Simulation summary

crystal	symmetry	case	method	remark	result
SnSi7C8	R3m, #160	+2% equibiaxial strain in (0001)	DFT (PBEsol)	doubtful: two programs disagree under PBEsol	mean electron mass 0.50 m_e
YInSe3	R3m	-	PET-OMAD-S+D3(BJ) (machine-learned potential)	without LO-TO splitting	top optical phonon 249 cm-1